{"compound": "Ir(111) with a quarter monolayer of O adsorbed at fcc hollows in a (2×2) pattern", "system": "O atom (in C6H15O3Si; bonded to C and Si; one of 2 alike) of reacted Si(OEt)4 (split into C6H15O3Si (on Ir and O) and C2H5O (on Ir)), adsorbed at a surface density of 0.98 × 10¹⁴ per cm²", "method": "RPBE ΔSCF on r2SCAN+rVV10 geometries", "remark": "not checked against measurements; other products may be lower", "core-level O 1s binding-energy shift (relative to O bonded to C and Si in gaseous Si(OEt)4, after adding the adsorbate-free surface's work function) [eV]": -0.64}
{"compound": "single Mo adatom on the Ta(100) surface", "method": "r2SCAN+rVV10", "distance to the nearest Ta atom (at its lowest site) [Å]": 2.57, "height above the clean surface's outermost atom (at its lowest site) [Å]": 1.48, "Bader charge (at its lowest site) [e]": -0.78, "magnitude of its Hirshfeld spin moment (at its lowest site) [μB]": 0.00}
{"compound": "PH2 on Si-terminated Mo5Si3(110)", "method": "rev-vdW-DF2", "shortest bond from adsorbate P to surface Mo [Å]": 2.42, "P-H bond length within the adsorbate [Å]": 1.42}
{"compound": "aqueous conversion of [Au(C2H3N3)(H2O)3]³⁺ (square planar, singlet, ligand bound by 1 ring N, protonated at ring N) to [Au(C2H4N3)(OH)(H2O)2]³⁺ (square planar, singlet, ligand bound by 1 ring N, protonated at ring N ×2)", "system": "balanced by liquid water; ligand, in any protonation state: 1,2,4-triazole", "method": "PBE0-D3(BJ)/SMD//B3LYP-D4 with no outer waters", "remark": "not checked against measurements", "standard Gibbs energy change at 25 °C [kJ/mol]": -7.0}
{"compound": "cassiterite (SnO2)", "system": "magnesium dopant on a tin site (Mg_Sn), charge +1, spin 3/2, about Cs symmetry, nucleus: Sn with 6 O at 2.02 to 2.08 Å, 4.26 Å from the atom with the most spin, mean of 2 alike", "method": "r2SCAN on HSE06 geometries", "remark": "a lower, rearranged state exists; the ground state is unsure; the isotropic part lacks core polarization", "isotropic ¹¹⁹Sn hyperfine coupling a [MHz]": 13.8, "axial ¹¹⁹Sn hyperfine coupling b (A∥ = a + 2b) [MHz]": -0.19}
{"compound": "α-As2Te3", "space_group": "C2/m", "system": "Ge on As's site, on the 4i site with 6 Te neighbours at a mean 2.87 Å", "method": "HSE06", "remark": "spin-orbit coupling matters here, and is left out; may be too deep; a charge may not be stable; this method missed its lab check", "transition level above valence band (0/-1) [eV]": 0.18, "transition level below conduction band (0/-1) [eV]": 0.58}
{"compound": "NiO", "space_group": "R-3m, rhombohedral", "method": "rev-vdW-DF2", "remark": "not checked against measurements; open d shells are described poorly without a U", "harmonic enthalpy of formation at 298 K (from solid Ni and O2 gas at 1 bar) [eV/atom]": -0.747}
{"compound": "c-C(CH2)CHCHCHCH/Ru(0001)", "method": "detailed balance with unit sticking on optB88-vdW//rev-vdW-DF2", "remark": "the same calculation in rev-vdW-DF2 missed its lab check on binding energies", "log10 of the desorption rate constant in s⁻¹ (200 °C)": -19.8, "log10 of the desorption rate constant in s⁻¹ (300 °C)": -13.1, "log10 of the desorption rate constant in s⁻¹ (400 °C)": -8.5}
{"compound": "gas-phase dissociative ionization e⁻ + GeMeCl2 → GeMeCl + Cl⁺ + 2 e⁻", "method": "PBE0-D3(BJ)//ωB97X-D3(BJ)", "remark": "not checked against measurements", "thermochemical threshold energy at 0 K [eV]": 15.69}
{"compound": "Ni2Si", "space_group": "Pnma, orthorhombic", "system": "one O atom captured by the Ni monovacancy, minimum-energy Ni position, O coordination: 2 Si + 2 Ni", "method": "r2SCAN", "remark": "not checked against measurements; includes the vacancy's move to another kind of site", "binding energy of interstitial O to the vacancy (positive if they attract, without zero-point energy) [eV]": 1.12, "binding energy of interstitial O to the vacancy (positive if they attract, with zero-point energy) [eV]": 1.12}
{"compound": "tetragonal (P42/nmc) Hf0.5Zr0.5O2 with C on 6.25% of the cation sites", "system": "stress-free, one quasi-random Hf15Zr15C2O64 cell", "method": "r2SCAN+rVV10", "remark": "not checked against measurements; the tetragonal cell is distorted, and is tetragonal only on average", "mean optical permittivity": 4.75}
{"compound": "W (110), bare", "system": "reaction [S]* + Mo(NtBu)2(NMe2)2 → NMe2* + [S]Mo(NtBu)2(NMe2)* (Mo(NtBu)2(NMe2)2 = bis(tert-butylimido)bis(dimethylamido)molybdenum) at a full inhibitor layer of butanethiol (bound by BuSH → C4H9* + S* + ½ H2; 2.7 per nm²), supercell area 1.48 nm², p_gas = 10 Pa", "method": "transition-state theory on r2SCAN+rVV10", "remark": "not checked against measurements; an unconfirmed saddle; the product can fall back, so it assumes a further step that takes 1 s; the separated products may be too high; with estimated vibrations", "log10 of the net rate per site in s⁻¹, ignoring competing reactions (150 °C)": -25.1, "log10 of the net rate per site in s⁻¹, ignoring competing reactions (250 °C)": -24.1, "log10 of the net rate per site in s⁻¹, ignoring competing reactions (350 °C)": -23.4}